First-principles data

monoclinic cesium gold copper arsenide (Cs₄AuCuAs₂) (space group No. 12) (+1.5% uniaxial strain along [100]) was studied in r2SCAN meta-GGA (remark: doubtful), where its static dielectric constant equals 12.3.
Within r2SCAN meta-GGA, wurtzite magnesium selenide (space group No. 186) (-0.75% biaxial strain in the (11-20) plane) is found to have a static dielectric constant of 6.7.